InAl₅As₅P (Cm) by PBE (remark: doubtful) => electron effective mass m* 0.10 mₑ
Sn2SiGeO8 (Pmmm) by PBE => electron effective mass m* 0.21 mₑ
Na8HfO6 (R-3) by PBEsol => electron effective mass m* 0.36 mₑ
Ga₂Al₂SbAs₃ (Cmm2) by PBEsol => electron effective mass m* 0.06 mₑ